DFT results

Ta2Nb3HfC6 (P3m1) was studied in HSE06, where its calculated band gap equals 0.00 eV.

Within PBEsol, Mg4BeSe2Te3 (Imm2) (remark: doubtful) is found to have a harmonic mean of the directional hole effective masses of 0.480 m0.